{"formula": "trigonal PtTiS3Se", "sg": "P3m1", "case": "biaxial ε∥ = +0.8%, (0001) plane", "xc": "r²SCAN+D3(BJ)", "remark": "doubtful: the gap is so narrow that the bands may be crossed or inverted", "calculated smallest direct gap [eV]": 0.195}